Calculations on CrFe₂Ti [P4/mmm] with PBEsol yield a density of states within about 0.2 eV of the Fermi level of 1.167 states/eV per atom, a mean Fermi velocity of 1.903 10⁵ m/s, a spin polarisation near the Fermi level of 67.83 %, a shear modulus (Hill average) of 71.81 GPa, a Young's modulus (Hill average) of 194.7 GPa and an elastic constant C11 of 331.2 GPa. Calculations on CsNa2ScCl6 [R3] with PBEsol yield a shear modulus (Hill average) of 6.39 GPa, a Young's modulus (Hill average) of 16.93 GPa, an elastic constant C11 of 24.99 GPa, an elastic constant C12 of 12.01 GPa and an elastic constant C13 of 10.41 GPa. With vdW-DF2, we obtain for ZrHfS₃Te [Cm] (+1.5% biaxial strain in the (100) plane) an energy relative to the unstrained cell of 4.252 meV/atom and a mean in-plane stress, positive in tension of 1.680 GPa. Calculations on Ag2Hg4B2Se3S5 [P1] with PET-MAD-S 1.6 (machine-learned potential) yield a volume of 22 Å³/atom. Calculations on KGaO2 [P63/mmc] with AK13 (remark: doubtful) yield a hole mass (harmonic mean over directions) of 1.945 m_e. With WC, we obtain for SnZn₂SrSi [I4mm] (on the lattice of SrZn2GaSi) a calculated band gap of 0.0 eV. Calculations on Al₄Li₃Sr₂Si [P4̄m2] with PBEsol yield a resistivity at 300 K of 40 μΩ cm. With SevenNet-0 (machine-learned potential), we obtain for AlNi₈La₂Si [Immm] (remark: without LO-TO splitting) a highest zone-center phonon of 359 cm-1.